DFT results

1. K3LiCa4B4O12 (space group R3, no. 146): r²SCAN, of the electrons alone, at long wavelengths refractive index 1.582, birefringence 0.011
2. LaMg2NiIn2 (space group Cmcm): r²SCAN net magnetization 0.0 μB per atom
3. TlCs2AsI6 (space group R-3, no. 148): r²SCAN+rVV10 hole effective mass in the heaviest direction 0.13 m0, splitting between the top two valence bands at the VBM 1.20 eV, minimum CB to CB+1 separation ΔE_min around the CBM 0.00 eV, minimum splitting between the top two valence bands near the VBM 1.11 eV, m*_max (electrons and holes, all directions) 0.32 m0, max(m*_DOS,e, m*_DOS,h) 0.67 m0
4. In4Sr (space group I4/mmm, no. 139): r²SCAN maximum phonon frequency ω_max at the Gamma point (no NAC) 178 1/cm, lowest optic-mode frequency ω_opt,min -26 1/cm
5. Si3O4NF (space group Cm, no. 8), temperature: 300: r²SCAN relative weight of four-phonon processes in the scattering of heat-conducting phonons at 300 K (r2SCAN Boltzmann transport) 33 %, κ-weighted median phonon MFP (r2SCAN, BTE, 300 K) 12.7 nm
6. MoSe2 (space group P31m): r²SCAN+rVV10 static εr 23; vs observed: MoSe2 (P63/mmc): static permittivity = 20 (in the basal plane)
7. KNa2Nb2O14P3 (space group Cc, no. 9): r²SCAN net magnetization 0.0 μB per atom
8. Al2PaYC3 (space group P21/m, no. 11): r²SCAN calculated density 6.73 g/cm³, signed distance to the hull of all other phases (positive above) 32 meV atom⁻¹, E_coh 6.25 eV atom⁻¹, D(EF) 0.04 per eV per atom
9. SnCa3Se4 (space group P4/mmm, no. 123): r²SCAN+rVV10 (remark: without LO-TO splitting) highest phonon wavenumber at q = 0 (without LO–TO splitting) 206 1/cm
10. Mo3P2S2 (space group R3m): r²SCAN net magnetization 0.0 μB per atom
11. LiHCl2 (space group Pnnm, no. 58): HSE06 calculated Eg 7.6 eV
12. YN3H6 (space group P21/c, no. 14): HSE06 calculated Eg 4.1 eV